- Mg-Zr-Rh compound Mg₂ZrRh (P4mm): r²SCAN mean Bader charge (Mg) 1.04 e, mean Bader charge (Zr) 0.35 e, mean Bader charge (Rh) -2.44 e
- strontium magnesium silver germanide (Sr₂MgAg₄Ge₃) (P4̄m2): r²SCAN resistivity times mean free path along worst axis 22.3 ×10⁻¹⁶ Ω m²
- Pd3GeAs (Pmc21): r²SCAN nearest neighbours (Pd–As) 2.44 Å, nearest neighbours (Pd–Ge) 2.44 Å
- lanthanum rhodium carbide (LaRhC₂) (Amm2): r²SCAN interband ε2 (3 eV) 12, interband ε2 (5 eV) 6.3
- Pd-Cu-Ag compound PdCu₄Ag (F4̄3m): r²SCAN interband ε2 (0.5 eV) 64, interband ε2 (0.75 eV) 31, interband ε2 (1 eV) 20, interband ε2 (1.25 eV) 16, interband ε2 (1.5 eV) 18, interband ε2 (2 eV) 21
- Sc-Ag-Zn compound Sc₂AgZn₃ (Pmm2): r²SCAN elastic constant (C44) 61.4 GPa, elastic constant (C55) 34.7 GPa, elastic constant (C66) 41.2 GPa
- Sr-Zn-Ga compound Sr₂ZnGa (P2₁/m): r²SCAN shear modulus 9.3 GPa, Young's modulus 25.2 GPa, Poisson ratio 0.36, density 4.15 g/cm³, hydrostatic bulk modulus 29.0 GPa, universal anisotropy index 30
- lithium calcium plutonium chloride (Li₂CaPuCl₈) (P1̄): r²SCAN+rVV10 shifted to the HSE06 gap refractive index at long wavelengths 1.75, electronic permittivity 3.05, refractive index at 589 nm 1.79, birefringence at long wavelengths 0.083, birefringence at 589 nm 0.102, onset of direct absorption at 1 per μm 3.10 eV
- lithium thallium manganese fluoride (LiTl₂MnF₆) (I4/mmm): HSE calculated band gap 3.0 eV
- Nb6InSn (Amm2): r²SCAN mean Bader basin volume (Nb) 17.7 Å³, mean Bader basin volume (In) 21.0 Å³, mean Bader basin volume (Sn) 23.0 Å³
- CaPt(PO₄)₂ (P3̄): r²SCAN field gradient Vzz (Ca) 0.97 ×10²¹ V/m², field gradient's asymmetry (Ca) 0.00, quadrupole coupling size (Ca) 0.952 MHz, highest NQR line (Ca) 0.204 MHz, field gradient Vzz (P) -3.08 ×10²¹ V/m², field gradient's asymmetry (P) 0.00
- C₈H₁₂MnN₂O₄S (Pmc2₁): r²SCAN+rVV10 shifted to the HSE06 gap refractive index at 589 nm (along a) 1.74, refractive index at 589 nm (along b) 1.65, refractive index at 589 nm (along c) 1.65
- RbPbPS4 (Pnma): HSE calculated band gap 3.2 eV
- Ca-Mg-Zn compound CaMgZn (P2₁/c): r²SCAN formation energy -0.2 eV/atom
- Cs2CaCe2Se6 (C2/m): r²SCAN+rVV10 shifted to the HSE06 gap refractive index at 589 nm (perpendicular to the ab plane) 2.41, refractive index at 589 nm (along b) 2.99, refractive index at 589 nm (along a) 3.01
- CsTlSiTe₂S (C2/m): r²SCAN+rVV10 field gradient Vzz (Cs) 4.74 ×10²¹ V/m², field gradient's asymmetry (Cs) 0.27, quadrupole coupling size (Cs) 0.393 MHz, highest NQR line (Cs) 0.084 MHz, field gradient Vzz (Tl) -10.7 ×10²¹ V/m², field gradient's asymmetry (Tl) 0.80